PBEsol (partly with r²SCAN force constants) + T-matrix and Boltzmann transport run on 4H-SiC [P63mc], Pd on Si's site, 4H polytype, hexagonal (h) Si site, charge +2, no free-carrier scattering, averaged over directions (remark: the same calculation in r2SCAN missed its lab check on dopants that give free carriers; the defect's scattering is probably a little low; rough, as it's largely extrapolated to long waves; from a small supercell, whose images affect the defect strongly) finished: lattice thermal conductivity at 300 K (1e21 defects/cm³) = 51.7 W/(m K)
r²SCAN + T-matrix and Boltzmann transport run on alpha-Ga2O3 [R-3c, no. 167], Ga-site W, q = +3, defect density 1×10²⁰ cm⁻³, without phonon-carrier scattering, orientational average (remark: this method missed its lab check on dopants that give free carriers; the defect's scattering is probably a little low) finished: lattice thermal conductivity at 300 K (free paths limited by boundaries to 20 nm) = 4.97 W/(m K), lattice thermal conductivity at 300 K (free paths limited by boundaries to 100 nm) = 7.08 W/(m K), lattice thermal conductivity at 300 K (free paths limited by boundaries to 1000 nm) = 10.1 W/(m K)
r²SCAN + T-matrix and Boltzmann transport run on Ga1 In1 O4 Zn1 [R3m, no. 160], O-site As, ordered crystal model, O site in a 1 Ga/3 Zn coordination shell, defect charge q = -1, N_def = 1×10^20 cm^-3, phonon-electron scattering omitted (remark: this method missed its lab check on dopants that give free carriers; the defect's scattering is probably a little low; the change in the bonds probably reaches beyond the atoms calculated; the real, disordered material conducts heat much less well) finished: lattice thermal conductivity at 300 K (perpendicular to c) = 18.8 W/(m K), lattice thermal conductivity at 300 K (along c) = 13.7 W/(m K)